Simulation summary

splitting of CHCHO* into co-products HCO* and CH* on the (111) face of copper | harmonic transition-state theory on RPBE//rev-vdW-DF2 | log10 of the forward rate constant in s⁻¹ at 200 °C -6.9 | log10 of the forward rate constant in s⁻¹ at 300 °C -3.5 | log10 of the forward rate constant in s⁻¹ at 400 °C -1.0 | log10 of the reverse rate coefficient in s⁻¹ per surface site at 300 °C, for unit coverages of the reacting species 10.7
perovskite CaTiO3 with 1 Mg for Ca in 8 formula units, stress-free, space group Pm, pseudocubic axes a ≤ b ≤ c | PBEsol (remark: the same calculation in PBEsol on the r2SCAN+rVV10 structure missed its lab check) | ion-clamped dielectric constant in the a direction 6.25 | bb component of the electronic dielectric tensor 6.17 | high-frequency dielectric constant along c 5.93
GaN(0001) with H background coverage around the reaction site, reaction NH3(g) + CH3* → NH2* + CH4(g) (exchange with a surface group; the molecule's H atom bonds to the surface group's C atom, and the rest of the molecule stays on the surface) at a surface Ga atom, H-covered to 0.75 monolayer, next to an H-covered Ga, 1.05 nm² periodic surface cell | HSE06-D3(BJ)//r2SCAN+rVV10 (remark: not checked against measurements; includes a rearrangement after desorption) | energy of desorption of the gaseous product -0.05 eV
monoclinic ordered Hf₀.₅Zr₀.₅O₂ (space group P2₁), Ti_Zr center, ordered alloy | HSE06 (remark: this method missed its lab check) | lowest thermodynamically stable charge state -2 e
step in which adsorbed MoCl₅ and adsorbed Al react to give adsorbed MoCl₄ and adsorbed AlCl on Mo(110) | RPBE//rev-vdW-DF2 (remark: this method puts whole depositions too far uphill) | ΔE of reaction with adsorbates at infinite separation -1.41 eV
reaction 5 MoF6(g) + 13 SiH3CH3(g) → Mo5Si3(s) + 10 SiF3CH3(g) + 39/2 H2(g) + 3 CH3(g) | r2SCAN+rVV10//rev-vdW-DF2 (remark: this method missed its lab check, putting depositions too far uphill) | reaction energy (electronic) -33.64 eV | free energy of reaction, ΔGr, at 200 °C and a partial pressure of 1 bar for each gas -42.09 eV | free energy of reaction, ΔGr, at 300 °C and a partial pressure of 1 bar for each gas -43.67 eV | free energy of reaction, ΔGr, at 400 °C and a partial pressure of 1 bar for each gas -45.29 eV
Al₂O₃/In₀.₅Ga₀.₅As(110), Ga atom (bonded to 3 As at 2.43 to 2.46 Å; 1.1 Å into the In0.5Ga0.5As from the interface) in a stack | HSE06 (remark: one small model of the interface; the alloy is an ordered stand-in) | ground-state IAO charge of Ga 0.26 e
single Nb atom on freestanding 1T-ZrS₂ monolayer with one S vacancy in the top S layer, adsorption site on approach from below | r2SCAN+rVV10 (remark: the spin state depends on the k-mesh) | Hirshfeld atomic spin moment, Nb 0.15 Bohr magnetons | total spin moment of the cell 1 Bohr magnetons
e + SiHI₂ → I + SiHI+ + 2e (dissociative ionization, gas phase) | ωB97M-V//ωB97X-D3(BJ) (remark: not checked against measurements) | reaction threshold energy from thermochemistry at 0 K 10.53 eV
Pt adsorbed on free-standing single-layer 2H-MoTe₂ | HSE06 | stable charge state at midgap Fermi level 0.00 e | unique stable charge state 0.00 e
MoO₂I₂(ads) on Si-terminated MoSi₂(112), tetragonal phase | detailed balance with unit sticking on RPBE//rev-vdW-DF2 (remark: the same calculation in rev-vdW-DF2 missed its lab check on binding energies; the surface itself rearranges; some starts fell apart, so it may be short-lived) | log10(k_des/s⁻¹) at 200 °C 4.0 | log10(k_des/s⁻¹) at 300 °C 6.5 | log10(k_des/s⁻¹) at 400 °C 8.2
N-decorated O vacancy near the interface of amorphous Al₂O₃ on amorphous InGaZnO₄, at a depth of 1.6 Å in amorphous InGaZnO₄ from interface 2 | HISS (remark: one site in one model; includes a wider rearrangement of the stack; an unsure charge correction; the same calculation in HSE06 missed its lab check) | +4/+3 trap level above the valence band edge of amorphous InGaZnO₄ 1.44 eV | +3/0 trap level above the valence band edge of amorphous InGaZnO₄ 2.20 eV | +3/-1 trap level above the valence band edge of amorphous InGaZnO₄ 2.22 eV
dissociative (e,2e) reaction of gas-phase YF₂ leading to neutral YF and the F⁺ ion | B2GP-PLYP-D3(BJ)//ωB97X-D3(BJ) (remark: not checked against measurements) | reaction threshold energy from thermochemistry at 0 K 23.63 eV
wurtzite Al0.67Sc0.33N with Ti on 4.17% of the cation sites and C on 4.17% of the anion sites, stress-free, one quasi-random Al30Sc16Ti2C2N46 cell, single domain | PBEsol (remark: not checked against measurements) | elastic constant C11 293 GPa | elastic constant C12 153 GPa | elastic constant C13 132 GPa | elastic constant C33 173 GPa | elastic constant C44 101 GPa
tricarbonyl(2,3-dimethylbutadiene)ruthenium adsorbed on TiN(111), with a full layer of NH in the places of the next N, coverage 1.08 per nm², intact | r2SCAN+rVV10 (remark: an idealized termination) | net charge of the adsorbed species by Bader partitioning -0.02 e | work function shift upon adsorption 0.24 eV
cubic InP (space group F4̄3m), anti-phase boundary on the (110) plane, translated parallel to the fault from the ideal position, stretched 3% perpendicular to it at constant stress, mechanical work included | HSE06 on r2SCAN geometries (remark: not checked against measurements) | planar fault energy 466 mJ/m²
gaseous Rh(CO)(PMe3), name: carbonyl(trimethylphosphine)rhodium | binary-encounter-Bethe (BEB) theory on Hartree-Fock orbitals with an ωB97M-V threshold (remark: not checked against measurements; Hartree-Fock's electronic state may differ from DFT's) | peak electron-impact total ionization cross section (TICS) 20.7 Å² | electron energy E_max at peak ionization cross section 76 eV
hexagonal WAl₅ (space group P6₃22), (101̄2) slab, outer planes as cut: Al2/AlW/Al2/Al2 at depths of 0.0/0.5/1.0/1.5 Å | RPBE//rev-vdW-DF2 (remark: not checked against measurements) | surface energy σ (at mid-range chemical potentials) 1.84 J m⁻²
Σ73 (830)[001] symmetric tilt grain boundary in fcc Ir | r2SCAN | min. Ir-Ir interatomic distance, d_min 2.36 Å
electron-induced dipolar dissociation of gaseous BH₃(OH₂) into H⁻ and BH₂(OH₂)⁺ | CCSD(T)//ωB97X-D3(BJ) (remark: not checked against measurements) | reaction threshold energy from thermochemistry at 0 K 9.25 eV
initially bare amorphous Al₂O₃ surface at an adsorbed HF coverage of 0.9 nm⁻², 1.11 nm² supercell | r2SCAN+rVV10 (remark: a rebuilt layer, which a real surface needn't reach; from a provisional projection; one patch of a glass that a learned potential made) | pre-modification mean ICOHP of the back bonds to O that survive, at surface Al that becomes bonded to 1 added F -6.67 eV | ICOHP_avg,after of retained Al–O back bonds for surface Al coordinated by 1 added F -5.74 eV
a-InGaZnO (In:Ga:Zn = 1:3:2), Ga atom (neighbours O at 1.85, 1.86 and 1.87 Å; H at 1.57 Å; nearest metal Ga at 3.03 Å; 1.57 Å from the defect) at interstitial H (charge -1; as H on metal; nearest metals Ga at 1.6 Å, Ga at 2.4 Å, Zn at 2.4 Å, Ga at 2.8 Å and Zn at 2.9 Å) | LAK ΔSCF on r2SCAN geometries (remark: not checked against measurements; a learned potential made the glass; usually not the lowest form at this charge; includes a lasting rearrangement of the glass; without the cell's charged background, about 0.2 eV higher per unit of positive charge) | Ga 2p XPS binding energy shift vs. the mean over Ga atoms in the defect-free film 0.08 eV
Pt (111), bare, reaction HfCl4 → HfCl3* + Cl* at a full inhibitor layer of 3-hexyne (bound by hexyne → C6H9* + ½ H2; 3.0 per nm²), less one molecule per cell,, 10 Pa gas pressure, 1.67 nm² cell | transition-state theory on r2SCAN+rVV10 (remark: not checked against measurements; with estimated vibrations) | Arrhenius Ea of the reaction from the adsorbed state at 250 °C 0.52 eV | log10 of the attempt frequency for reaction from the adsorbed state in s⁻¹ at 250 °C 13.1 | base-10 logarithm of the unimolecular rate constant from the adsorbed state in s⁻¹ at 250 °C 8.1 | log10 of the reverse rate constant in s⁻¹ at 250 °C 11.2 | log10 of the forward turnover frequency in s⁻¹ at 250 °C, neglecting the reverse reaction 4.1
amorphous InGaZnO₄, In atom (bonded to 6 O at 2.07 to 2.33 Å), melt-quench model no. 1, without defects | LAK on r2SCAN geometries (remark: such values missed their lab check, which had only other elements; a learned potential made the glass) | indium-115 quadrupolar coupling C_Q 280 MHz